Calculated properties

Formula & Symmetry & Case & Method & Surface energy γ [J/m²] \\
\hline
PdCu2 & I4/mmm, No. 139 & (001) facet, 17.8 Å thick layer & r2SCAN meta-GGA & 1.86 \\